orthorhombic AmAuCsSe3 (Cmcm) by r2SCAN+rVV10 → g(EF) 0.39 per eV per atom